Simulation summary

We ran LDA on r²SCAN+rVV10 geometries on free-standing HfO2(111) (rhombohedral R3 parent phase, thickness of 5 cation layers) (indexed on a 5.1 × 5.1 × 5.1 Å cell, with 4 H2O taken up on each face per 44 Å² cell, faces named by its polarization as cut) (remark: not checked against measurements) and found that its energy of the uncleaved crystal above the bulk monoclinic phase (space group P21/c) is 182.9 meV per cation.
We ran r²SCAN on r²SCAN+rVV10 geometries on a freestanding (011)-oriented Hf0.5Zr0.5O2 thin film 4 cation layers thick, cut from the ferroelectric orthorhombic Pca2_1 phase (polar axis c, Hf and Zr in alternate planes, 1×2 cell, with 1 × (O²⁻ added on the positive face and O²⁻ taken off on the negative face) per 75 Å² cell, faces named by its polarization as cut) (remark: not checked against measurements) and found that its energy of the uncleaved crystal above the bulk monoclinic phase (space group P21/c) is 54.6 meV per cation.
When a freestanding (001)-oriented ZrO2 thin film 6 cation layers thick, cut from the ferroelectric orthorhombic Pca2_1 phase (polar axis c, with 1 × (O²⁻ added on the positive face and O²⁻ taken off on the negative face) per 27 Å² cell, faces named by its polarization as cut) is calculated with r²SCAN+rVV10 (remark: not checked against measurements), the energy of the uncleaved crystal above the bulk monoclinic phase (space group P21/c) is 34.8 meV per cation.